{"formula": "AuAgCo6In4", "sg": "No. 156", "xc": "r2SCAN meta-GGA", "total magnetic moment per atom [μB/atom]": 0.85}
{"formula": "NbCu3", "sg": "Pm-3m", "xc": "r2SCAN meta-GGA", "remark": "doubtful", "total magnetic moment per atom [μB/atom]": 0.58}
{"formula": "WCo5", "sg": "No. 65", "xc": "DFT (PBEsol)", "total magnetic moment per atom [μB/atom]": 0.63}
{"formula": "BaMnAs", "sg": "No. 129", "xc": "rev-vdW-DF2+SOC", "total magnetic moment per atom [μB/atom]": 0.61}